DFT results

BaPb3Cl8 (Pm) by r2SCAN+rVV10 -> density 5.41 g/cm³, energy above competing phases 4 meV/atom, cohesive energy 3.69 eV/atom
K2UO4 (I4/mmm) by r2SCAN+rVV10 (remark: without LO-TO splitting) -> highest zone-center phonon 692 cm-1
Li₃Fe₂O₅ (C2/m, monoclinic) by DFT (r2SCAN) -> largest atomic moment 3.45 μB, magnetisation 0.00 T, lead of parallel spins over the best other order -147 meV per magnetic atom
AgLuS₂ (I4₁md, tetragonal) by r2SCAN+rVV10 -> calculated band gap 1.30 eV
Tl5Cu9Te10 (I-4) by DFT (r2SCAN) -> calculated band gap 0.00 eV
K₂SrAu₃Sb₃ (P6₃/mcm, hexagonal) by r2SCAN+rVV10 -> magnetic moment 0.00 μB/atom
Re₂Cu₈Al₅ (P3̄m1, trigonal) by r2SCAN+rVV10 -> formation energy -0.15 eV/atom
MoO₂Br₂ (Cc, monoclinic) by r2SCAN+rVV10 -> calculated Kane energy of the transition across the least direct gap 0.03 eV
ε-NiIn by r2SCAN+rVV10 -> magnetic moment 0.00 μB/atom
BaZnSb₂ (I4/mmm, tetragonal) by DFT (r2SCAN) -> density 6.11 g/cm³, energy above competing phases 11 meV/atom, cohesive energy 2.89 eV/atom, states at Fermi level 0.13 per eV per atom [experimental value: density 6.12 g/cm³ (SrZnBi2 type, single crystal, X-ray density, X-ray diffraction)]
SrNi₂As₂ (I4/mmm, tetragonal) by r2SCAN, from the optical spectrum -> plasma energy of the free electrons 4.50 eV
Ti₅ON₄ (R3̄m, rhombohedral) by linear response in PBEsol -> electron-phonon coupling λ 1.10
KIO₃ (P1, triclinic) by DFT (r2SCAN) -> electronic permittivity 3.21, lowest optical vibration at Γ 43 cm⁻¹, highest vibration at Γ, with the longitudinal shift 812 cm⁻¹, mean frequency of the polar vibrations 96 cm⁻¹
NaAlSnS₄ (I4̄, tetragonal) by DFT (LDA) -> volume 23.7 Å³/atom
Pb₃InS₃Br (R3m, rhombohedral) by r2SCAN+rVV10 -> magnetic moment 0.00 μB/atom
Sr₄Re₇O₂₈Cl (P1, triclinic) by DFT (r2SCAN) -> formation energy -2.19 eV/atom